compound & symmetry & system & method & near-Fermi-level density of states (DOS, window half-width ≈ 0.2 eV) [states/eV per atom] \\
\hline
intermetallic TaPd$_{2}$Cu & #139 & (100) surface, 3.8 Å film & HSE06 & 0.955 \\
Si2Te3 & P-31m & sheet, 3 layers & r2SCAN & 0.336 \\